MnPd4Cu3Ni in Fmm2, at 6 gigapascals by DFT-HSE06 => density of states within about 0.2 eV of the Fermi energy 0.237 states/eV per atom, spin polarization near EF -11.20 %, maximum spin magnetic moment on a single atom 4.181 Bohr magnetons
RuNi3Rh3Al in R3m by DFT-r2SCAN => density of states within about 0.2 eV of the Fermi energy 1.246 states/eV per atom
Hf3NbFe4 in P4/mmm by DFT-HSE06 => density of states within about 0.2 eV of the Fermi energy 0.314 states/eV per atom, spin polarization near EF 30.72 %, maximum spin magnetic moment on a single atom 1.881 Bohr magnetons
PtNi7 in P-6m2, [11-20] axis strained by +1.5%, remaining dimensions unchanged by DFT-HSE06 (remark: doubtful: the cell isn't fully relaxed) => density of states within about 0.2 eV of the Fermi energy 0.272 states/eV per atom, spin polarization near EF -25.44 %, maximum spin magnetic moment on a single atom 1.117 Bohr magnetons, strain energy -23.10 meV per atom, σ_uniaxial (tensile > 0) 2.103 GPa
V3Ta5 in P4/mmm, under biaxial strain of +2% in the (001) plane by OFR2 => density of states within about 0.2 eV of the Fermi energy 1.679 states/eV per atom
ordered Hf0.125Zr0.875 in Immm, under biaxial strain of +2.4% in the (100) plane by DFT-PBEsol => density of states within about 0.2 eV of the Fermi energy 1.168 states/eV per atom, strain energy 16.73 meV per atom, average in-plane stress (σxx + σyy)/2 (tensile > 0) 4.883 GPa
V2CSb in P63/mmc, +3% biaxial strain in the (0001) plane by DFT-r2SCAN => density of states within about 0.2 eV of the Fermi energy 0.920 states/eV per atom, strain energy 23.85 meV per atom, average in-plane stress (σxx + σyy)/2 (tensile > 0) 9.012 GPa
Ag2CuSiSe4 in I-42m by DFT-r2SCAN => density of states within about 0.2 eV of the Fermi energy 0.658 states/eV per atom
Ti4W5 in I4/mmm, [100] axis strained uniaxially by +3.6% by r2SCAN+SOC => density of states within about 0.2 eV of the Fermi energy 1.130 states/eV per atom
Mg2Ti4CN in P-3m1, [0001] axis strained uniaxially by -1% by rMS-RPBEl => density of states within about 0.2 eV of the Fermi energy 0.633 states/eV per atom, strain energy 0.926 meV per atom, σ_uniaxial (tensile > 0) -1.915 GPa
Ti2Se3 in R-3m by r2SCAN+rVV10+SOC => density of states within about 0.2 eV of the Fermi energy 0.816 states/eV per atom
Cu3AsSe4 in Pm by DFT-r2SCAN => density of states within about 0.2 eV of the Fermi energy 0.600 states/eV per atom
YMn2B2 in I4/mmm by DFT-HSE06 => density of states within about 0.2 eV of the Fermi energy 0.315 states/eV per atom, spin polarization near EF -5.25 %, maximum spin magnetic moment on a single atom 2.791 Bohr magnetons
YbPd2Pt in P4/mmm, under biaxial strain of +1.6% in the (001) plane by DFT-r2SCAN (remark: doubtful: the average over energy may be far from the value at the Fermi level itself, and can even change the other way) => density of states within about 0.2 eV of the Fermi energy 4.578 states/eV per atom
PdCu in R-3m by rSCAN => density of states within about 0.2 eV of the Fermi energy 0.444 states/eV per atom, Fermi-surface average of vF 6.576 10⁵ m/s
Mo2IrAg2Pt3 in Pmm2 by v2-sregTM => density of states within about 0.2 eV of the Fermi energy 0.946 states/eV per atom